First-principles data

YZr$_{4}$N$_{4}$ [I4/m, no. 87], neutral N-site vacancy by r²SCAN => M$_{tot}$(with vacancy) − M$_{tot}$(pristine) 0.00 Bohr magnetons
Ti$_{2}$Ru$_{3}$Sn$_{2}$ [R3m, no. 160], neutral Sn-site vacancy by r²SCAN => M$_{tot}$(with vacancy) − M$_{tot}$(pristine) 0.00 Bohr magnetons
olivine-type Mg$_{2}$SnSe$_{4}$, neutral Se-site vacancy by r2SCAN+rVV10 => M$_{tot}$(with vacancy) − M$_{tot}$(pristine) 0.00 Bohr magnetons
BaInP [Pnma], neutral In vacancy by r²SCAN => M$_{tot}$(with vacancy) − M$_{tot}$(pristine) 0.00 Bohr magnetons
Hg2CdI6 [C2/c], neutral I vacancy by r2SCAN+rVV10 => M$_{tot}$(with vacancy) − M$_{tot}$(pristine) 1 Bohr magnetons
LaMnSi$_{2}$ [Cmcm, no. 63], neutral Mn-site vacancy by r²SCAN => M$_{tot}$(with vacancy) − M$_{tot}$(pristine) 4.1 Bohr magnetons
BaAu3Ga2 [Cmcm], neutral Ga vacancy by r²SCAN => M$_{tot}$(with vacancy) − M$_{tot}$(pristine) 0.00 Bohr magnetons
ZrNiAu [I4mm], neutral Zr vacancy by r²SCAN => M$_{tot}$(with vacancy) − M$_{tot}$(pristine) 0.00 Bohr magnetons
BaBi$_{2}$O$_{4}$ [C2/m, no. 12], neutral O-site vacancy by r²SCAN => M$_{tot}$(with vacancy) − M$_{tot}$(pristine) 0.00 Bohr magnetons
LaN2 [C2/c], neutral N vacancy by r²SCAN => M$_{tot}$(with vacancy) − M$_{tot}$(pristine) 0.00 Bohr magnetons
FeCrTeO6 [P-421m], neutral Cr vacancy by r2SCAN+U => M$_{tot}$(with vacancy) − M$_{tot}$(pristine) 0.00 Bohr magnetons
Ti2BN [Cmcm], neutral N vacancy by r²SCAN => M$_{tot}$(with vacancy) − M$_{tot}$(pristine) 0.00 Bohr magnetons